Calculated properties

r2SCAN meta-GGA predicts that ordered BaSe₀.₈Te₀.₂ in I4/m has a Debye temperature Θ_D from the average sound velocity of 206.1 K. PBEsol0 gives Rb₂KNaCu₂As₂ in Pm a calculated bandgap of 2.01 eV. r2SCAN+D3(BJ) gives C₆H₈N₂O₂Se in P2₁/c (on the lattice of C6H8N2O2S) a hole eff. mass (directional harmonic avg.) of 4.099 m_0. HSE06 hybrid DFT gives InGeSb in Cm (on the lattice of InSnSb) a D(E) averaged from about 0.4 eV below to about 0.4 eV above E_F of 0.413 states/eV per atom.